Calculated properties

compound & symmetry & system & theory & calculated band gap [eV] \\
\hline
W4Ir5Zn & P4/mmm & (101) surface, 11.0 Å film & BEEF-vdW & 0.0 \\